Bi2RuNiO6 [P4/mmm, tetragonal]; mTASK; net moment: 0.38 μB/atom
La3Fe2Ge4 [C2/m, monoclinic]; MACE-MPA-0 (machine-learned potential); volume: 21.7 Å³/atom